Calculated properties

According to HSE06, MgAs2 (Pna21) has a computed energy band gap of 1.81 eV.